Boltzmann equation in r2SCAN+U run on KGe2V3O9 in P63/mmc finished: mean fractional phonon linewidth ⟨Γ/ω⟩ at T = 300 K from r²SCAN+U = 9.0 %
r2SCAN+rVV10 run on Mo2Nb3 in I4/mmm, #139 finished: density = 9.30 g cm⁻³, energy relative to the most stable decomposition products = -1 meV per atom, crystal binding energy relative to isolated atoms = 6.58 eV/atom, density of states at the Fermi level = 0.62 per eV per atom
HSE06 run on Cd2MgTe3 in Imm2, #44, temperature: 300 finished: phonon thermal conductivity along c at 300 K from Boltzmann transport calculations with the HSE06 hybrid functional = 5.53 W/m·K
TASK run on SrSn3S4 in R3m finished: calculated energy difference ΔEg between the smallest direct and fundamental band gaps in TASK = 0.04 eV
HSE06 run on spinel CdAl2S4 in Fd-3m finished: calculated minimum direct energy gap = 3.54 eV; vs measured: CdAl2S4 (tetragonal, I-4): band gap = 4.2 eV (approximate)
PBEsol run on Ca3N in P63/mcm, #193, wavelength: 1064, thickness: 10 finished: variation of reflectance R with polarisation at 1064 nm = 9 points
r2SCAN run on BCoW in Pnma, #62 finished: second-highest principal plasma energy divided by the highest = 0.76, solar absorptance αs (flat surface) = 40 %, luminous transmittance in daylight (200 nm film) = 0.00 %, negative of the ratio of the real to the imaginary part of the permittivity at 555 nm = 0.00, R at 555 nm = 58 %, variation of reflectance R with polarisation at 555 nm = 8 points
r2SCAN+rVV10 run on P6S18Zn4 in C2/m, #12 finished: bulk elastic modulus = 19 GPa
Meep, on r2SCAN with the gap of HSE06 run on Cu2Nb4O11 in Cc finished: efficiency η of a metalens zone (λ = 633 nm) = 66.9 %
r2SCAN run on Ga4Na3Rh4 in I-43m, #217 finished: density = 5.84 g cm⁻³, energy relative to the most stable decomposition products = 167 meV per atom, crystal binding energy relative to isolated atoms = 3.65 eV/atom, density of states at the Fermi level = 0.43 per eV per atom
r2SCAN run on AlPd5Sb in P4/mmm, #123 finished: density = 9.82 g cm⁻³, energy relative to the most stable decomposition products = 20 meV per atom, crystal binding energy relative to isolated atoms = 4.38 eV/atom, density of states at the Fermi level = 0.15 per eV per atom
r2SCAN run on Heusler AlCu2Ti finished: E_form = -0.34 eV/atom
r2SCAN run on AcIr3Zn2 in P6/mmm, #191 finished: E_form = -0.50 eV/atom
r2SCAN run on LuMoO4 in P-1, #2, temperature: 300 finished: largest eigenvalue of κ_lat (r2SCAN, phonon BTE, T = 300 K) = 9.81 W/m·K, mean κ_lat at 300 K with no phonon–isotope scattering (r2SCAN phonon BTE) = 7.80 W/m·K, r2SCAN BTE 4ph share of heat-carrying phonon scattering at T = 300 K = 3.7 %, phonon MFP at 50% of cumulative κL at 300 K from the Boltzmann transport equation with r2SCAN = 42.6 nm, κL along a at 300 K (BTE, r2SCAN) = 8.39 W/m·K, κph(300 K) parallel to b from the Peierls–Boltzmann equation at the r²SCAN level = 7.94 W/m·K
Boltzmann equation in r2SCAN+U, with Ni's mass set to 180 run on inverse spinel Fe2NiO4 in P4122, #91, temperature: 300, mass of: Ni, mass: 180.0 finished: mean relative phonon linewidth at 300 K (BTE, r2SCAN+U, one element's mass changed) = 1.40 %, relative coherence contribution to the lattice thermal conductivity at 300 K (BTE, r2SCAN+U, mass of one element modified) = 2.00 %, ratio of four-phonon to total scattering for heat-transporting modes at T = 300 K in an r2SCAN+U BTE calculation with the mass of one atomic species altered = 4.0 %, Λ50 at 300 K (phonon BTE, r2SCAN+U, mass of one element changed) = 276.6 nm
r2SCAN+rVV10 run on HgMg2Se4Zn in I-42m, #121, (001) surface finished: surface energy γ = 0.67 J m-2
DD-r2SCANH run on Al4SiO7 in Pmn21 finished: DD-r²SCANH Eg(min. direct) − Eg(fundamental) = 0.32 eV
r2SCAN+rVV10 run on GaKTe2 in I-42d, #122, (101) surface finished: surface energy γ = 0.34 J m-2
r2SCAN run on Cu3Pt2Tb in P6/mmm, #191 finished: bulk elastic modulus = 157 GPa
r2SCAN run on CuSb3Zr2 in P-4m2, #115 finished: E_form = -0.53 eV/atom
HSE06 run on post-perovskite CaO3Pt finished: E_form = -1.62 eV/atom
PBEsol run on FeCoAl2 in P4/mmm finished: bulk elastic modulus = 192 GPa
r2SCAN run on LaPdSi2 in Cmcm, #63 finished: density = 6.35 g cm⁻³, energy relative to the most stable decomposition products = 16 meV per atom, crystal binding energy relative to isolated atoms = 5.24 eV/atom, density of states at the Fermi level = 0.37 per eV per atom
r2SCAN+rVV10 run on Ba3InNa in Cmcm, #63 finished: average volume per atom = 45.9 Å³/atom
r2SCAN+D4 run on Ge2Se3 in R-3m finished: E_form = -0.19 eV/atom
r2SCAN run on H4Li4Rh in I4/m, #87 finished: bulk elastic modulus = 42 GPa
r2SCAN run on Ag3Cd in I4/mmm, #139 finished: ħω_p (r²SCAN) = 9.29 eV, r2SCAN resistivity of a square wire of width 8 nm at 300 K = 14.0 μΩ·cm, Ziman resistivity ρe-ph at T = 77 K (r²SCAN) = 0.61 μΩ·cm, electron transport lifetime τtr at 300 K (Drude model, r2SCAN) = 19.4 fs, r2SCAN phonon-limited TCR at 300 K = 0.344 % per K, ratio of the largest to the smallest principal resistivity calculated with r2SCAN = 1.00
r2SCAN+rVV10 run on MgZn3S4 in I-42m finished: average volume per atom = 20.1 Å³/atom
r2SCAN run on AlO5Ti2 in Cmcm, #63 finished: density = 3.88 g cm⁻³, energy relative to the most stable decomposition products = 28 meV per atom, crystal binding energy relative to isolated atoms = 6.65 eV/atom, density of states at the Fermi level = 0.26 per eV per atom
r2SCAN run on CuAu-I ordered As2GaIn, (112) surface finished: ionisation energy = 5.11 eV
r2SCAN+rVV10 run on Bi2Mg3Te in C2/m, #12 finished: E_form = -0.36 eV/atom
Boltzmann equation in r2SCAN, with Zn's mass set to 24.3 run on TeZn, temperature: 300, mass of: Zn, mass: 24.3 finished: average lattice thermal conductivity at 300 K (BTE, r2SCAN) with the atomic mass of one element changed = 28.64 W/m·K, r2SCAN Boltzmann-transport lattice thermal conductivity κl along the best-conducting direction at 300 K after mass substitution on one element = 28.64 W/m·K, smallest principal component of the lattice thermal conductivity tensor at 300 K from the Boltzmann transport equation with r²SCAN and a modified mass for one element = 28.64 W/m·K, κ_lat anisotropy ratio (max/min) at 300 K from the r2SCAN phonon BTE with mass substitution on a single element = 1.00, mean phonon thermal conductivity of the isotopically pure crystal at 300 K from the Boltzmann transport equation in r2SCAN, with the mass of one element altered = 31.83 W/m·K, mean relative phonon linewidth at 300 K (BTE, r2SCAN, one element's mass changed) = 0.60 %